At the transition-state theory on rev-vdW-DF2//r²SCAN+rVV10 (no better than guessing on published processes) level, the initial uptake of MoCl5 after the inhibitor aniline (100 Pa; a full layer wherever it stays) on bare NiSi(010), in the setting Pnma, whose b is the shortest axis versus amorphous SiO2 with 4.1 OH per nm² (precursor partial pressure 10 Pa) (remark: this method missed its lab check on sticking probabilities; first steps on ideal surfaces, not a film's selectivity; one patch of a glass that a learned potential made; the slab has a lower form; this approach missed its lab check on selectivity; uptake on NiSi(010) is rough; uptake on SiO2 may be too low) shows a log10 of the uptake rate on NiSi(010) over that on SiO2 (250 °C) of 2.0.